First-principles data

formula  functional  remark  energy change of the surface reaction, each species adsorbed on its own [eV]
dissociation of MoO$_2$I* into MoO$_2$* and I* on Si-terminated hexagonal MoSi$_2$(10-11)  RPBE//rev-vdW-DF2  this method puts whole depositions too far uphill; the surface itself rearranges  0.09
reaction MoH2Cp2* + H* → MoH2(Cp)* + CpH* on Mo(110)  RPBE//rev-vdW-DF2  this method puts whole depositions too far uphill  -1.52